InGaZnO4 in a low-density amorphous state at 4.75 g/cm³, O atom (bonded to 2 In and 1 Ga; 1.75 Å from the defect) at interstitial H (charge -1; as a hydroxyl; nearest metals Zn at 2.3 Å, Ga at 2.3 Å, In at 2.6 Å, In at 2.8 Å and In at 2.8 Å) by r2SCAN meta-GGA (remark: such values missed their lab check; a learned potential made the glass; it may ionize in a larger cell; metals trap two of the electrons, and in HSE06 such forms are almost never as stable as charge +1; includes a lasting rearrangement of the glass) → C_Q (e²qQ/h) of ¹⁷O 4.24 MHz, quadrupolar asymmetry 0.58